Computed values

* PbSnTl2Br6 [R3]: DD-PBE0 calculated band-gap energy 3.17 eV
* WCaO4 [I4_1/a], under +1.5% shear between [001] and [110]: PBEsol calculated band-gap energy 4.09 eV
* Y2GaSi2 [Immm]: HSE06 V/N 20.3 A^3/atom
* Bi2Sr5O2 [P4/mmm]: MACE-MPA-0 (machine-learned potential) VRH shear modulus G 24.49 GPa, Hill-averaged Young's modulus 61.76 GPa, single-crystal elastic constant C11 63.29 GPa, single-crystal elastic constant C12 40.84 GPa, single-crystal elastic constant C13 22.73 GPa, single-crystal elastic constant C33 88.67 GPa
* wurtzite BeO, ε_[1-100] = +2%, uniaxial: r2SCAN lattice parameter along the a axis 2.728 angstrom, lattice constant c 4.358 angstrom, calculated density 2.994 g/cm^3, mean NN distance 1.648 angstrom, shortest bond length from Be to its first coordination sphere 1.648 angstrom, maximum first-shell bond length around beryllium 1.662 angstrom; vs lab value: unstrained BeO (P63mc): density 3000 kg/m³ (300 K); unstrained BeO (wurtzite, P63mc): a = 2.7, c = 4.38 Å
* rhombohedral β-CuCNS: r2SCAN+D4 static dielectric constant 5.4
* Al3N2As [P3m1]: HSE06 DOS within ~0.2 eV of EF 0.106 states/eV per atom
* La2CuZn [R3m]: PET-OMat-S (machine-learned potential) (remark: doubtful: it includes the strain energy of another functional's geometry) E_form -0.18 eV atom⁻¹